formula, symmetry, case, functional, remark, result
orthorhombic PtIrNi2Al4, Pmm2, -, LDA, -, average volume per atom 12.6 A^3/atom
trigonal HgGeS, P3m1, +1.2% (0001) biaxial strain, LDA, doubtful: it relaxed to a cell whose proportions differ from the given one's by over 8%, lowest ω_opt(Γ) (< 0 if imaginary) 31.07 cm-1
MnPt5Fe2, I4/mmm, -, r²SCAN, not the ground state, formation enthalpy -0.37 eV per atom
hexagonal GaS, -, shear strain of +3.6% between the [1-100] and [0001] directions, r2SCAN+D3(BJ), -, lowest ω_opt(Γ) (< 0 if imaginary) 18.02 cm-1
monoclinic In2Ge2O7, -, "+1.5% equibiaxial strain in (001), other strain components zero", r²SCAN, doubtful: two programs disagree under PBEsol, first-shell In bond distance (max.) 2.261 Å
tetragonal Pt2CuAl4, P4/mmm, -, r²SCAN, -, bulk resistivity at room temperature 8.8 μΩ·cm
cubic Y6AlGaC2, Fm-3m, -, PBEsol, -, "Hill-averaged Poisson ratio 0.186; speed of sound (longitudinal, polycrystalline) 5.959 km s⁻¹; polycrystalline transverse sound velocity 3.702 km s⁻¹; ΘD (elastic) 430.8 K"
WMo2Pt, Ama2, -, LDA (VWN), -, density of electronic states g(E) within roughly 0.2 eV on either side of the Fermi level 0.936 states/eV per atom
cubic Ba3Ca, Fm-3m, -, AM05, doubtful, average band velocity magnitude at EF 1.996 10⁵ m/s
tetragonal RbLiMgS2, I-4m2, using the KLiMgS2 cell parameters, PBEsol, -, calculated bandgap energy 3.29 eV
Ca6Si2O, Fm-3m, -, PBEsol, without LO-TO splitting, highest phonon wavenumber at q = 0 (without LO–TO splitting) 360 cm-1
Ag2Zn, I4/mmm, -, LAK, -, density of electronic states g(E) within roughly 0.2 eV on either side of the Fermi level 0.271 states/eV per atom; average band velocity magnitude at EF 11.90 10⁵ m/s
rhombohedral In4BP5, R3m, -, PET-OMat-S (machine-learned potential), -, lowest ω_opt(Γ) (< 0 if imaginary) 40.73 cm-1
hexagonal NbW3CN3, P-6m2, -, PET-OMAD-S (machine-learned potential), -, Hill-averaged shear modulus GH 181.9 GPa; E_Hill 466.0 GPa; elastic stiffness coefficient c11 567.0 GPa; elastic stiffness coefficient c12 209.4 GPa; elastic stiffness coefficient c13 242.8 GPa; elastic stiffness coefficient c33 688.8 GPa
AuCd-type MoIr, -, -, PBEsol, -, bulk resistivity at room temperature 10.0 μΩ·cm
cubic ZnTiF6, Fm-3m, -, HSE06, -, "Hill-averaged Poisson ratio 0.328; speed of sound (longitudinal, polycrystalline) 6.556 km s⁻¹; polycrystalline transverse sound velocity 3.316 km s⁻¹; ΘD (elastic) 451.5 K"